With LAK, we obtain for ReYB4 (Pbam) (r2SCAN structure, axes c < a < b) a mean Fermi velocity of 3.44 ×10⁵ m/s.
With r²SCAN-D4//ωB97X-D3(BJ), we obtain for the gas-phase ion-pair formation e⁻ + GaH3(NH3) → GaH2(NH3)⁺ + H⁻ + e⁻ (remark: not checked against measurements) a thermochemical threshold energy at 0 K of 8.47 eV.
With r²SCAN on HSE06 geometries, we obtain for a pair made of interstitial H and N incorporated on the O sublattice (H_i–N_O) in monoclinic zirconia (charge -1, spin 1/2, on the O site with 3 Zr at a mean 2.09 Å, about C1 symmetry, nucleus: Zr with 7 O at 2.09 to 2.27 Å, 3.3 Å from the atom with the most spin) (remark: hardly checked against measurements for such a metal; this charge is never the stable one; much of the isotropic part may be the PAW potential's error; the isotropic part is numerically unsure by about 3 MHz; the orbital term is left out, and may be large; the isotropic part lacks core polarization; in a test radical the isotropic part was over 25% off the all-electron value) an isotropic ⁹¹Zr hyperfine coupling a of 27.5 MHz.
Calculations on the removal of one surface atom as RuO3(g) on clean Ru(0001) surface after uptake of 15.9 O atoms/nm² (0.76 nm² cell) with r²SCAN+rVV10 (remark: not checked against measurements; an upper bound) yield a removal energy (at the easiest site found, with any ligands taken from the surface) of 6.38 eV.